{"formula": "Y₄Ni₃Pt", "sg": "Pmm2", "xc": "r2SCAN", "N(EF) with SOC [per eV per atom]": 0.72, "cohesive energy with SOC [eV atom⁻¹]": 5.01}
{"formula": "Nb₄AlSnC₂", "sg": "P6̄m2", "xc": "r2SCAN", "N(EF) with SOC [per eV per atom]": 0.44}
{"formula": "Ca₅Ga₂Sn", "sg": "I4/mcm", "xc": "r2SCAN", "N(EF) with SOC [per eV per atom]": 0.53}
{"formula": "Zr2Ta3Si4", "sg": "P21/c", "xc": "r2SCAN", "N(EF) with SOC [per eV per atom]": 0.31, "cohesive energy with SOC [eV atom⁻¹]": 6.68}
{"formula": "Hf₄GaN₂", "sg": "Cmcm", "xc": "r2SCAN", "N(EF) with SOC [per eV per atom]": 0.31}
{"formula": "NbPtZn", "sg": "P63/mmc", "xc": "r2SCAN", "N(EF) with SOC [per eV per atom]": 0.38, "cohesive energy with SOC [eV atom⁻¹]": 4.90}
{"formula": "TaRe₃Be₈", "sg": "P3m1", "xc": "r2SCAN", "N(EF) with SOC [per eV per atom]": 0.23}
{"formula": "Ta₅MoMn₄", "sg": "P4/mmm", "xc": "r2SCAN", "N(EF) with SOC [per eV per atom]": 0.51}
{"formula": "Ni₁₂SnB₅", "sg": "Immm", "xc": "r2SCAN", "N(EF) with SOC [per eV per atom]": 0.52}
{"formula": "Tl2Sn3Se6", "sg": "C2/m", "xc": "r2SCAN+rVV10", "N(EF) with SOC [per eV per atom]": 0.52}
{"formula": "MgTaRuRh", "sg": "F4̄3m", "xc": "r2SCAN", "N(EF) with SOC [per eV per atom]": 0.07, "cohesive energy with SOC [eV atom⁻¹]": 5.73}
{"formula": "Ta₅FeRu₄", "sg": "P4/mmm", "xc": "r2SCAN", "N(EF) with SOC [per eV per atom]": 0.58, "cohesive energy with SOC [eV atom⁻¹]": 6.98}
{"formula": "Pd3Pt2Al", "sg": "Cmmm", "xc": "r2SCAN", "N(EF) with SOC [per eV per atom]": 0.74}
{"formula": "EuAmO4", "sg": "R-3m", "xc": "r2SCAN", "N(EF) with SOC [per eV per atom]": 0.34}
{"formula": "ThRuSb2", "sg": "P4/nmm", "xc": "r2SCAN", "N(EF) with SOC [per eV per atom]": 0.45}
{"formula": "MnTi₂Te₆", "sg": "P3̄m1", "xc": "r2SCAN+rVV10", "N(EF) with SOC [per eV per atom]": 0.49}